Computed values

1. Zn(C$_{2}$H$_{5}$)$_{2}$F* + MoO$_{2}$F* → MoO$_{2}$(C$_{2}$H$_{5}$)F* + Zn(C$_{2}$H$_{5}$)F* on Mo(110): harmonic transition-state theory on r2SCAN+rVV10//rev-vdW-DF2 (remark: the same calculation in rev-vdW-DF2 missed its lab check on barriers; the barrier may be far too high, as the path may not begin at the reactant's lowest pose; only an estimate, as no saddle converged) log10 of the reverse rate constant in s⁻¹ at 300 °C, per site at unit coverages 1.9